With revPBE, we obtain for ScNb$_2$VB$_4$ (scandium niobium vanadium boride) (space group P1) (P1-ordered, unlike-pair fraction 59%) (remark: doubtful: it includes the strain energy of another functional's geometry) a heat of formation of -0.7 eV/atom.
With DFT-PBEsol, we obtain for CdVSb$_2$ (cadmium vanadium antimonide) (space group R3m) a heat of formation of 0.4 eV/atom.
Calculations on L12 Ag3Au (space group Pm-3m) with revPBE yield a heat of formation of 0.0 eV/atom.
Calculations on Al$_2$Ge$_2$O$_5$ (space group P-3m1) with vdW-DF-cx (remark: doubtful: it includes the strain energy of another functional's geometry) yield a heat of formation of -1.9 eV/atom.
Calculations on TaAsCl (space group R3m) with DFT-PBEsol (remark: doubtful: it includes the strain energy of another functional's geometry) yield a heat of formation of -0.6 eV/atom.
Calculations on ordered Na$_2$MgSe$_{0.5}$S$_{1.5}$ (space group P1) with SevenNet-l3i5 (machine-learned potential) yield a heat of formation of -1.1 eV/atom.
Calculations on ZrSn3S8 (space group R-3m) with DFT-PBEsol yield a heat of formation of -0.7 eV/atom.
With DFT-PBEsol, we obtain for Ni8SiGe7 (space group Pm) a heat of formation of -0.4 eV/atom.